Calculated properties

We ran PBEsol ΔSCF on r2SCAN geometries on a F-for-O substitution adjacent to an O-site vacancy (F_O–V_O) in zircon-type hafnium silicate (charge -1, atom: O with 1 Si at 1.75 Å and 2 Hf at 2.10 to 2.21 Å, 4.8 Å from the defect) (remark: such values missed their lab check) and found that its binding-energy shift of the O 1s photoemission peak from its position in the defect-free material is -1.06 eV.